W (110), bare, reaction AlMe2(OiPr) → AlC4H10O* + CH3* (AlMe2(OiPr) = isopropoxodimethylaluminium) at a full inhibitor layer of aniline (bound by aniline → C6H6N* + ½ H2; 2.7 per nm²), supercell area 1.48 nm², p_gas = 10 Pa | transition-state theory on rev-vdW-DF2//r2SCAN+rVV10 (remark: not checked against measurements; an unconfirmed saddle; the inhibitors move aside, over an unknown barrier; the product can fall back, so it assumes a further step that takes 1 s; the top may be a constrained point on the way into the layer; with estimated vibrations) | log10 of the net rate per site in s⁻¹ at 150 °C, ignoring competing reactions -12.1 | log10 of the net rate per site in s⁻¹ at 250 °C, ignoring competing reactions -12.8 | log10 of the net rate per site in s⁻¹ at 350 °C, ignoring competing reactions -13.3
OH-terminated monoclinic HfO2(-111) (2.3 terminal and 2.3 bridging OH nm⁻²), reaction O-H* + Hf(NEtMe)4 → O-Hf(NEtMe)3* + HNEtMe (Hf(NEtMe)4 = tetrakis(ethylmethylamido)hafnium), supercell area 1.31 nm², p_gas = 10 Pa | transition-state theory on HSE06-D3(BJ)//r2SCAN+rVV10 (remark: r2SCAN+rVV10 missed its lab check on sticking probabilities) | log10 of the net rate per site in s⁻¹ at 150 °C, ignoring competing reactions 4.1 | log10 of the net rate per site in s⁻¹ at 250 °C, ignoring competing reactions 4.1 | log10 of the net rate per site in s⁻¹ at 350 °C, ignoring competing reactions 4.0 | log10 of the net rate per site in s⁻¹ at 450 °C, ignoring competing reactions 4.0
amorphous Al2O3 surface bearing 7.2 OH groups per nm², reaction MoCl5 → MoCl4* + Cl* at a full inhibitor layer of (dimethylamino)dimethyl(3,3,3-trifluoropropyl)silane (bound by SiMe2(C2H4CF3)(NMe2) + H* → SiC5H10F3* + C2H7N; 1.8 per nm²), supercell area 1.11 nm², p_gas = 10 Pa | transition-state theory on r2SCAN+rVV10 (remark: not checked against measurements; a product has no bond to the surface, and might desorb; a surface atom is drawn up, over an unknown barrier; an unconfirmed saddle; one patch of a glass that a learned potential made; other bonds change too; the product can fall back, so it assumes a further step that takes 1 s; the slab has a lower form; with estimated vibrations) | log10 of the net rate per site in s⁻¹ at 250 °C, ignoring competing reactions -2.7 | log10 of the net rate per site in s⁻¹ at 400 °C, ignoring competing reactions -3.0 | log10 of the net rate per site in s⁻¹ at 550 °C, ignoring competing reactions -4.8
amorphous SiO2 surface bearing 4.1 OH groups per nm², reaction O-[C10H23Si]* + HfCl4 → O-HfCl3* + [C10H23Si]Cl at a full inhibitor layer of (dimethylamino)dimethyl(octyl)silane (bound by SiMe2(nOct)(NMe2) + H* → SiC10H23* + C2H7N; 2.8 per nm²), supercell area 1.45 nm², p_gas = 10 Pa | transition-state theory on HSE06-D3(BJ)//r2SCAN+rVV10 (remark: not checked against measurements; an unconfirmed saddle; one patch of a glass that a learned potential made; the slab has a lower form; with estimated vibrations) | log10 of the net rate per site in s⁻¹ at 150 °C, ignoring competing reactions -20.5 | log10 of the net rate per site in s⁻¹ at 250 °C, ignoring competing reactions -16.8 | log10 of the net rate per site in s⁻¹ at 350 °C, ignoring competing reactions -14.2
Cu (100), bare, reaction [C6H6N]* + Hf(NMe2)4 → NMe2* + [C6H6N]Hf(NMe2)3 (Hf(NMe2)4 = tetrakis(dimethylamido)hafnium) at a full inhibitor layer of aniline (bound by aniline → C6H6N* + ½ H2; 3.9 per nm²), supercell area 1.01 nm², p_gas = 10 Pa | transition-state theory on r2SCAN+rVV10 (remark: not checked against measurements; a surface atom is drawn up, over an unknown barrier; an inhibitor lifts off the surface, over an unknown barrier; an unconfirmed saddle; the separated products may be too high; with estimated vibrations) | log10 of the net rate per site in s⁻¹ at 150 °C, ignoring competing reactions -29.6 | log10 of the net rate per site in s⁻¹ at 250 °C, ignoring competing reactions -23.4 | log10 of the net rate per site in s⁻¹ at 350 °C, ignoring competing reactions -19.3
Pt (111), bare, reaction [C2H4O]H* + MoO2Cl2 → [C2H4O]MoO2Cl* + HCl at a full inhibitor layer of ethanol (bound by EtOH → C2H5O* + ½ H2; 4.2 per nm²), supercell area 1.67 nm², p_gas = 10 Pa | transition-state theory on optB88-vdW//r2SCAN+rVV10 (remark: not checked against measurements; an unconfirmed saddle; the reference layer relaxed to a lower form; the separated products may be too high; with estimated vibrations) | log10 of the net rate per site in s⁻¹ at 250 °C, ignoring competing reactions 0.7 | log10 of the net rate per site in s⁻¹ at 400 °C, ignoring competing reactions 0.4 | log10 of the net rate per site in s⁻¹ at 550 °C, ignoring competing reactions 0.3
bare TiN(100), reaction [C4H7O2]* + MoCl5 → Cl* + [C4H7O2]MoCl4* at a full inhibitor layer of butanoic acid (bound by nPrCOOH → C4H7O2* + ½ H2; 5.6 per nm²), 1.78 nm² cell, gas at 10 Pa | transition-state theory on optB88-vdW//r2SCAN+rVV10 (remark: not checked against measurements; each molecule is taken to wait as the bound ion; from a constrained structure, not a true saddle; the adsorbed precursor is ionized, so this holds only at about one per cell; the final products' energy is unknown; with estimated vibrations) | log10 of the net rate per site in s⁻¹ at 250 °C, ignoring competing reactions -24.5 | log10 of the net rate per site in s⁻¹ at 400 °C, ignoring competing reactions -18.4 | log10 of the net rate per site in s⁻¹ at 550 °C, ignoring competing reactions -15.4
Ru (0001), bare, reaction Rh(acac)3 → C15H20O6Rh* + H* (by C-H scission; Rh(acac)3 = tris(acetylacetonato)rhodium), supercell area 1.57 nm², p_gas = 10 Pa | transition-state theory on optB88-vdW//r2SCAN+rVV10 (remark: r2SCAN+rVV10 missed its lab check on sticking probabilities; assumes that the H is carried off; crowded by its periodic images; the adsorbed molecule has a nearly broken bond; with estimated vibrations) | log10 of the net rate per site in s⁻¹ at 150 °C, ignoring competing reactions 2.9 | log10 of the net rate per site in s⁻¹ at 250 °C, ignoring competing reactions 4.0 | log10 of the net rate per site in s⁻¹ at 350 °C, ignoring competing reactions 4.0 | log10 of the net rate per site in s⁻¹ at 450 °C, ignoring competing reactions 4.0
Co (0001), bare, reaction C5H7O2* + H2O → Hacac + OH* at a full inhibitor layer of acetylacetone (enol) (bound by Hacac → C5H7O2* + ½ H2; 2.7 per nm²), supercell area 1.47 nm², p_gas = 10 Pa | transition-state theory on r2SCAN+rVV10 (remark: this method missed its lab check on layers' densities and losses; a higher saddle may lie on the way; the loss may only thin the layer) | log10 of the net rate per site in s⁻¹ at 150 °C, ignoring competing reactions -3.9 | log10 of the net rate per site in s⁻¹ at 250 °C, ignoring competing reactions -3.0 | log10 of the net rate per site in s⁻¹ at 350 °C, ignoring competing reactions -2.4 | log10 of the net rate per site in s⁻¹ at 450 °C, ignoring competing reactions -1.9
amorphous Si2N2O with 1.7 NH2, 3.4 OH and 3.4 NH per nm², reaction O-[C3H9Si]* + Ru(EtCp)2 → O-Ru(EtCp)* + [C3H9Si]EtCp (Ru(EtCp)2 = bis(ethylcyclopentadienyl)ruthenium) at a full inhibitor layer of (dimethylamino)trimethylsilane (bound by SiMe3(NMe2) + H* → SiC3H9* + C2H7N; 2.5 per nm²), less one molecule per cell,, 1.18 nm² cell, gas at 10 Pa | transition-state theory on ωB97M-V//r2SCAN+rVV10 (remark: not checked against measurements; a higher saddle may lie on the way; from a constrained structure, not a true saddle; its edge-sharing tetrahedra may be unusually reactive; one patch of a glass that a learned potential made; the slab has a lower form; with estimated vibrations) | log10 of the net rate per site in s⁻¹ at 150 °C, ignoring competing reactions -43.0 | log10 of the net rate per site in s⁻¹ at 250 °C, ignoring competing reactions -35.1 | log10 of the net rate per site in s⁻¹ at 350 °C, ignoring competing reactions -29.7
bare Mo(110), reaction Si(OH)(OtBu)3 → Si(OtBu)3* + OH* (Si(OH)(OtBu)3 = tris(tert-butoxy)(hydroxy)silane) at a full inhibitor layer of (dimethylamino)trimethylsilane (bound by SiMe3(NMe2) → SiC5H14N* + ½ H2; 2.0 per nm²), less one molecule per cell,, 1.54 nm² cell, gas at 10 Pa | transition-state theory on optB88-vdW//r2SCAN+rVV10 (remark: not checked against measurements; from a constrained structure, not a true saddle; the product can fall back, so it assumes a further step that takes 1 s; with estimated vibrations) | log10 of the net rate per site in s⁻¹ at 150 °C, ignoring competing reactions -1.8 | log10 of the net rate per site in s⁻¹ at 250 °C, ignoring competing reactions -3.2 | log10 of the net rate per site in s⁻¹ at 350 °C, ignoring competing reactions -5.3
amorphous TiO2 surface bearing 4.1 OH groups per nm², reaction O-H* + TiCl4 → O-TiCl3* + HCl at a full inhibitor layer of acetylacetone (enol) (bound by Hacac + OH* → C5H7O2* + H2O; 2.0 per nm²), less one molecule per cell,, supercell area 1.46 nm², p_gas = 10 Pa | transition-state theory on optB88-vdW//r2SCAN+rVV10 (remark: not checked against measurements; one patch of a glass that a learned potential made; with estimated vibrations) | log10 of the net rate per site in s⁻¹ at 150 °C, ignoring competing reactions 4.3 | log10 of the net rate per site in s⁻¹ at 250 °C, ignoring competing reactions 4.1 | log10 of the net rate per site in s⁻¹ at 350 °C, ignoring competing reactions 3.7
wurtzite CoO(0001) with 5.7 bridging OH per nm² (a model of cobalt's native oxide), reaction [C4H9O3P]* + HfCl4 → Cl* + [C4H9O3P]HfCl3* at a full inhibitor layer of butylphosphonic acid (bound by BuPO3H2 → PC4H10O3* + H*; 2.8 per nm²), less one molecule per cell,, 1.40 nm² cell, gas at 10 Pa | transition-state theory on rev-vdW-DF2//r2SCAN+rVV10 (remark: not checked against measurements; from a constrained structure, not a true saddle; the product can fall back, so it assumes a further step that takes 1 s; this method nearly closes the oxide's gap; with estimated vibrations) | log10 of the net rate per site in s⁻¹ at 150 °C, ignoring competing reactions -8.8 | log10 of the net rate per site in s⁻¹ at 250 °C, ignoring competing reactions -6.9 | log10 of the net rate per site in s⁻¹ at 350 °C, ignoring competing reactions -5.6
amorphous MoO3 with 4.1 OH per nm² (a model of molybdenum's native oxide), carrying the product of O-H* + MoCl5 → O-MoCl4* + HCl (with that O pulled off the surface), reaction MoOCl4* + H2 → MoHCl4(OH)*, supercell area 1.46 nm², p_gas = 10 Pa | transition-state theory on optB88-vdW//r2SCAN+rVV10 (remark: not checked against measurements; from a constrained structure, not a true saddle; one patch of a glass that a learned potential made; the precursor's own reaction is doubtful; the product can fall back, so it assumes a further step that takes 1 s; with estimated vibrations) | log10 of the net rate per site in s⁻¹ at 150 °C, ignoring competing reactions -22.8 | log10 of the net rate per site in s⁻¹ at 250 °C, ignoring competing reactions -20.2 | log10 of the net rate per site in s⁻¹ at 350 °C, ignoring competing reactions -18.6 | log10 of the net rate per site in s⁻¹ at 450 °C, ignoring competing reactions -17.4
β-Si3N4(0001) with 6.0 OH and 6.0 NH per nm², carrying the product of O-H* + Mo(PhEt)2 → O-Mo(PhEt)(PhEt·H)*, reaction Mo(PhEt)(PhEt·H)* + H2 → Mo(PhEt·H)(H2)* + PhEt (with the co-reactant's H-H bond parted), 1.50 nm² cell, gas at 10 Pa | transition-state theory on optB88-vdW//r2SCAN+rVV10 (remark: not checked against measurements; a lower path may exist; from a constrained structure, not a true saddle; the adsorbed product is no minimum; the products lie above the transition state; the reference surface relaxed to a lower form; the slab has a lower form; the surface rearranged as it relaxed; with estimated vibrations) | log10 of the net rate per site in s⁻¹ at 150 °C, ignoring competing reactions -9.8 | log10 of the net rate per site in s⁻¹ at 250 °C, ignoring competing reactions -7.3 | log10 of the net rate per site in s⁻¹ at 350 °C, ignoring competing reactions -5.7 | log10 of the net rate per site in s⁻¹ at 450 °C, ignoring competing reactions -4.5
(0001) facet of hexagonal La2O3 bearing 10.0 hydroxyl (OH) groups per square nanometer, reaction [C4H9S]* + Ru(tmm)(CO)3 → [C4H9S]Ru(tmm)(CO)2* + CO (Ru(tmm)(CO)3 = tricarbonyl(trimethylenemethane)ruthenium) at a full inhibitor layer of butanethiol (bound by BuSH + OH* → C4H9S* + H2O; 5.8 per nm²), supercell area 1.20 nm², p_gas = 10 Pa | transition-state theory on r2SCAN+rVV10 (remark: not checked against measurements; from a constrained structure, not a true saddle; the final products' energy is unknown; the slab has a lower form; the surface has many forms, and lower ones may exist; with estimated vibrations) | log10 of the net rate per site in s⁻¹ at 150 °C, ignoring competing reactions -69.7 | log10 of the net rate per site in s⁻¹ at 250 °C, ignoring competing reactions -56.6 | log10 of the net rate per site in s⁻¹ at 350 °C, ignoring competing reactions -47.7
hydroxylated rutile SnO2(110) (4.7 terminal and 4.7 bridging OH per nm²), reaction O-H* + RuO4 → O-RuO3(OH)*, supercell area 1.29 nm², p_gas = 10 Pa | transition-state theory on r2SCAN+rVV10 (remark: this method missed its lab check on sticking probabilities; includes a surface proton's move; sensitive to the slab's thickness; the product can fall back, so it assumes a further step that takes 1 s; the product is barely a minimum) | log10 of the net rate per site in s⁻¹ at 150 °C, ignoring competing reactions -19.9 | log10 of the net rate per site in s⁻¹ at 250 °C, ignoring competing reactions -18.6 | log10 of the net rate per site in s⁻¹ at 350 °C, ignoring competing reactions -17.6 | log10 of the net rate per site in s⁻¹ at 450 °C, ignoring competing reactions -17.0
hydroxylated m-ZrO2(-111), bridging OH coverage 4.5 nm⁻², reaction Ru(cymene)(chd) → Ru(cymene)* + chd (Ru(cymene)(chd) = (1,3-cyclohexadiene)(p-cymene)ruthenium), supercell area 1.33 nm², p_gas = 10 Pa | transition-state theory on r2SCAN+rVV10 (remark: this method missed its lab check on sticking probabilities; a higher saddle may lie on the way; a lower path may exist; an approximate top, which may be no true saddle; crowded by its periodic images; other bonds change too) | log10 of the net rate per site in s⁻¹ at 150 °C, ignoring competing reactions -16.9 | log10 of the net rate per site in s⁻¹ at 250 °C, ignoring competing reactions -13.8 | log10 of the net rate per site in s⁻¹ at 350 °C, ignoring competing reactions -11.7 | log10 of the net rate per site in s⁻¹ at 450 °C, ignoring competing reactions -10.1
amorphous InGaZnO4 surface bearing 6.9 OH groups per nm², reaction O-H* + Ru(EtCp)2 → O-Ru(EtCp)* + EtCpH (Ru(EtCp)2 = bis(ethylcyclopentadienyl)ruthenium) at a full inhibitor layer of aniline (bound by aniline + OH* → C6H6N* + H2O; 4.3 per nm²), less one molecule per cell,, supercell area 1.16 nm², p_gas = 10 Pa | transition-state theory on optB88-vdW//r2SCAN+rVV10 (remark: not checked against measurements; a spectator ligand has slipped on or left its metal; an upper limit; assumes that the by-product leaves freely; crowded by its periodic images; from a constrained structure, not a true saddle; one patch of a glass that a learned potential made; the final products' energy is unknown; the slab has a lower form; with estimated vibrations) | log10 of the net rate per site in s⁻¹ at 150 °C, ignoring competing reactions -26.9 | log10 of the net rate per site in s⁻¹ at 250 °C, ignoring competing reactions -22.0 | log10 of the net rate per site in s⁻¹ at 350 °C, ignoring competing reactions -18.8